Simulation summary

DFT (r2SCAN) run on bixbyite indium oxide in Ia-3, pair made of In-site Mo and In-site Al, charge +3, C1 symmetry, local vibrational mode: the highest of 3 found about its light atoms, mostly of atoms other than the defect's Al (remark: the structure may be metastable in r2SCAN; further local modes may be missing; may lie within the host's longitudinal optical band) finished: modal KE fraction (O neighbour, 1.86 Å from defect Al) = 0.57, fractional contribution to the mode kinetic energy from an O atom in the neighbourhood of the defect = 0.08, modal KE fraction (O neighbour, 1.96 Å from defect Al) = 0.07, modal KE fraction (O neighbour, 1.98 Å from defect Al) = 0.06, fractional contribution of the defect's aluminum atom to the kinetic energy of the mode = 0.04